[DFT-LDA] In2B2N3P (space group P-6m2): theoretical VBM–CBM gap = 0.0 eV
[DFT (r2SCAN)] Al1 In1 N5 Y3 (space group Cm): volumetric mass density = 5.717 g cm⁻³, mean nearest-neighbour distance = 2.105 Å, lattice parameter a = 11.84 Å, lattice parameter b = 3.503 Å, lattice constant c = 8.396 Å, angle between the a and c axes of the conventional cell = 127.0 degrees
[GFN1-xTB (tight binding)] Ni1 Si2 (space group Fm-3m), ε_[001] = +1.2%, uniaxial: energy relative to the unstrained structure = -0.237 meV/atom, longitudinal stress in uniaxial tension (+) or compression (−) = -0.256 GPa
[SevenNet-0 (machine-learned potential)] C5 Ge1 Pb6 (space group P3m1): average volume per atom = 21 Å3/atom
[DFT-LDA] Ni3 Pd1 Sn4 (space group Pm), biaxially strained by +1% in the (100) plane: density of states within about 0.2 eV of the Fermi energy = 0.282 states/eV per atom, avg. in-plane stress (+ = tension) = 0.925 GPa
[WC] N2 Sc1 Y1 (space group Cm) (remark: doubtful: it includes the strain energy of another functional's geometry): ΔE vs. C2/m order = -5.113 meV/atom
[SevenNet-0 (machine-learned potential)] Hf2 O6 Ti1 (space group Immm): lowest zone-center optical phonon frequency (negative if imaginary) = -87.73 cm-1
[DFT (PBE)] Si3 Ti1 V4 (space group I4/mcm), biaxially strained by +3% in the (001) plane (remark: doubtful: the average over energy may be far from the value at the Fermi level itself, and can even change the other way): density of states within about 0.4 eV of the Fermi energy = 0.845 states/eV per atom
[DFT (PBE)] hcp Li (space group P6_3/mmc), ε_[11-20] = -2%, uniaxial (remark: without LO-TO splitting): ω_max(Γ) = 300 cm-1
[DFT (PBE)] Mo1 O6 W1 (space group Amm2), ε_[010] = -1.5%, uniaxial: energy relative to the unstrained structure = 1.283 meV/atom, longitudinal stress in uniaxial tension (+) or compression (−) = -1.746 GPa
[DFT (r2SCAN)] cubic CaTiO3, Cmmm starting structure: energy relative to the Cmcm phase = 51.39 meV/atom
[MACE-MPA-0 (machine-learned potential)] Cu1 Fe2 Ni5 (space group Pmmm), biaxially strained by -0.5% in the (001) plane: average volume per atom = 11 Å3/atom
[DFT (PBE)] Ga2 Ni3 Sb2 (space group C2/m): density of states within about 0.2 eV of the Fermi energy = 0.468 states/eV per atom
[PET-OMat-S (machine-learned potential)] Fe1 Mn2 Ni4 Pt1 (space group Pmm2): Voigt–Reuss–Hill shear modulus = 74.92 GPa, polycrystalline Young's modulus (Hill) = 188.9 GPa, Poisson's ratio (Voigt–Reuss–Hill average) = 0.261, polycrystalline P-wave velocity = 4.746 km s⁻¹, speed of sound (shear waves, polycrystal) = 2.699 km s⁻¹, Debye temperature from elastic constants = 389.9 K
[rev-vdW-DF2] Re2SeTe3 (space group P3m1): average volume per atom = 24 Å3/atom
[DFT (PBE)] Ca1 F4 Pb1 (space group R-3m): volumetric mass density = 5.608 g cm⁻³, mean nearest-neighbour distance = 2.426 Å, lattice parameter a = 4.079 Å, lattice constant c = 19.93 Å, ⟨dNN⟩ (Ca site, 8-fold coordination) = 2.439 Å